First-principles data

## sodium yttrium borohydride (Cmcm), free holes
HSE06 with spin–orbit coupling results
Seebeck coefficient at 300 K (doping 1e+18 per cm³): 752 μV/K
Seebeck coefficient at 300 K (doping 1e+19 per cm³): 554 μV/K
Seebeck coefficient at 300 K (doping 1e+20 per cm³): 355 μV/K
Seebeck coefficient at 300 K (doping 1e+21 per cm³): 154 μV/K

## AlTa3(PO4)6 (R3), free holes
r²SCAN with spin–orbit coupling results
remark: The holes are so heavy that they may hop rather than move in bands, which the calculation assumes
highest power factor over relaxation time (300 K): 5.1 ×10¹⁰ W/(m K² s)
highest power factor over relaxation time (600 K): 5.9 ×10¹⁰ W/(m K² s)
highest power factor over relaxation time (900 K): 5.3 ×10¹⁰ W/(m K² s)

## Ca3Ni3PdO8 (R-3m)
r²SCAN+U results
rms displacement at 298 K (O, c): 0.071 Å
rms displacement at 298 K (O, perpendicular to c): 0.071 Å

## KTcCl3 (potassium technetium chloride) (C2/c)
r²SCAN and r²SCAN+rVV10 results
static dielectric constant: 8.7